Computed values

r2SCAN meta-GGA predicts that iron trihydride (Pm-3m, No. 221) has a cell length a of 2.602 Å, a density of 5.551 g cm⁻³ and an avg. NN distance r_NN of 1.840 Å.